Computed values

Task: estimate the hybrid DFT (HSE06) result for Hf(Al) in aluminium nitride (AlN) (charge 0, spin 1/2, about Cs symmetry, nucleus: N with 4 Al at 1.87 to 1.90 Å, 3.55 Å from the atom with the most spin).
Answer: isotropic ¹⁴N hyperfine coupling a 24.5 MHz, axial ¹⁴N hyperfine coupling b (A∥ = a + 2b) 1.67 MHz, quadrupole coupling eQVzz/h of ¹⁴N 0.13 MHz, field-gradient asymmetry η 0.75, net spin on the atom (in its Voronoi cell) 0.047 electrons and net s spin on the atom (in its PAW sphere) 0.008 electrons

Q: What does ωB97M-V/C-PCM//B3LYP-D4 give for the solution-phase reaction H2O + Si(OH)3(SiH2PH2) → Si(OH)4 + SiH3(PH2) (solvent: water) (1 M in pure H2O, no dissociation, no explicit solvent waters) (remark: checked against only a few measurements)?
A: The Gibbs energy of reaction at 25 °C is -133.5 kJ/mol.

Task: estimate the ωB97M-V//r2SCAN+rVV10 result for SiH2I2 on chlorinated rutile TiO2(110) (2.6 terminal Cl and 2.6 bridging Cl per nm²) (molecularly adsorbed at 0.87 per nm²) (remark: not checked against measurements; depends on the slab's thickness).
Answer: adsorption energy (negative if bound) -0.93 eV

Task: estimate the r2SCAN+rVV10 result for acetic acid adsorbed on bare IrO2(110) (coverage 0.83 per nm², intact) (remark: the thin slab distorts; at best metastable, as a reacted form is lower in r2SCAN+rVV10).
Answer: shortest bond from adsorbate O to surface Ir 2.05 Å, shortest hydrogen bond (O-H···O, from the adsorbate's H to the acceptor) 1.78 Å, largest change in C-O bond length on adsorption -0.053 Å, largest change in O-H bond length on adsorption 0.023 Å and largest change in C-C bond length on adsorption -0.014 Å

Task: estimate the rev-vdW-DF2 result for the band of the antisymmetric Si-N stretch of NH bonded to two Si (mixed with the bend of CH bonded to two C and Ru; one mode per cell) at the reacting site after the step Ru(chd)(CO)3 → Ru(chd)(CO)2* + CO (chd = 1,3-cyclohexadiene) on β-phase Si3N4 (0001) surface with areal densities of 6.0 NH2/nm² and 6.0 NH/nm² (1.5 nm² supercell) (remark: the product may have lower forms).
Answer: mean length of the stretching bonds 1.718 Å

Task: estimate the HSE06 on r2SCAN geometries result for a Zn atom (bonded to 6 O; 3.83 Å from the defect) at an O vacancy with one H 2.4 Å away (charge -1; as H on metal; the missing O was bonded to 3 In and 1 Ga; the metals nearest to the vacant site are Ga at 1.4 Å, In at 1.9 Å, In at 2.1 Å, In at 2.5 Å and Ga at 3.4 Å) in amorphous form of InGaZnO4 (remark: such values missed their lab check; a learned potential made the glass; it may ionize in a larger cell; metals trap two of the electrons, and in HSE06 such forms are almost never as stable as charge +1).
Answer: quadrupole coupling C_Q of ⁶⁷Zn 16.4 MHz

Task: estimate the HSE06 on r2SCAN geometries result for an O atom (bonded to 1 In, 1 Ga and 1 Zn; 3.27 Å from the defect) at an O vacancy (charge +2; the missing O was bonded to 1 In and 2 Ga; nearest metals Ga at 2.1 Å, Ga at 2.3 Å, In at 3.2 Å, In at 3.4 Å and Ga at 3.5 Å) in amorphous indium gallium zinc oxide with an atomic ratio of In:Ga:Zn = 1:2:1 (remark: such values missed their lab check; a learned potential made the glass; the structure isn't a minimum in HSE06; includes a lasting rearrangement of the glass).
Answer: quadrupole coupling C_Q of ¹⁷O 4.44 MHz

Task: estimate the HSE06 on r2SCAN geometries result for an H atom (neighbours Ga at 1.51 Å (which has 3 O), Zn at 2.15 Å (4 O); nearest O at 2.14 and 2.47 Å) at an O vacancy with one H 3.4 Å away (charge 0; as H on metal; the missing O was bonded to 2 Ga and 1 Zn; the metals nearest to the vacant site are Ga at 1.3 Å, Ga at 2.0 Å, Zn at 2.6 Å, Zn at 3.1 Å and Zn at 3.4 Å) in amorphous indium gallium zinc oxide with an atomic ratio of In:Ga:Zn = 1:1:2 (remark: not checked against measurements; a learned potential made the glass; this form is never the stable one in HSE06).
Answer: isotropic ¹H hyperfine coupling 3.4 MHz, principal ¹H hyperfine value (smallest in size) 1.8 MHz, principal ¹H hyperfine value (middle in size) 2.5 MHz and principal ¹H hyperfine value (largest in size) 5.8 MHz